DFT results

## near-interfacial V_O defect with one N atom added, a-Al2O3 on a-In3GaZn2O8, 6.7 Å into the amorphous In3GaZn2O8 from interface 2
r2SCAN meta-GGA results
remark: one site in one model; one charge is only metastable; the glass itself may hold the carrier; includes a wider rearrangement of the stack; the same calculation in HSE06 missed its lab check
(+1/0) charge transition level above the a-In3GaZn2O8 VBM: 1.39 eV

## Al on In's site with added H near the interface of amorphous HfO2 on amorphous In3GaZn2O8, 1.5 Å into the amorphous In3GaZn2O8 from interface 1
HISS results
remark: one site in one model; one charge is only metastable; the glass itself may hold the carrier; the passivant doesn't stay bonded at the defect; its depth differs with its charge; the same calculation in HSE06 missed its lab check
(+1/-1) charge transition level above the a-In3GaZn2O8 VBM: 4.01 eV